Q: What does DFT-r2SCAN give for the (100) surface of Ga2AlNP2 [I-4m2] (5.5 Å film)?
A: The surface energy σ is 1.05 J/m².

Q: What does DFT-HSE06 give for a (110)-oriented surface of AlCoIrTi [P4mm] (6.4 Å thick layer) (remark: doubtful: it includes the strain energy of another functional's geometry)?
A: The surface energy σ is 1.94 J/m².